Sn5SiC6 (space group Cm); PBEsol; D(E) averaged from about 0.4 eV below to about 0.4 eV above E_F: 0.146 states/eV per atom; highest zone-center phonon frequency of the computed cell: 1009 cm-1; SiC–SnC mixing energy (Imm2 endmembers as reference): 69.76 meV/atom